Simulation summary

SrCaSe4 in C2
functional: PBE0
remark: doubtful: it includes the strain energy of another functional's geometry
mixing energy relative to SrSe2 and CaSe2 in the C2/c structure: 2.361 meV atom⁻¹

Sr3CaSe8 in P2
functional: HSE06 hybrid DFT
mixing energy relative to SrSe2 and CaSe2 in the C2/c structure: 3.654 meV atom⁻¹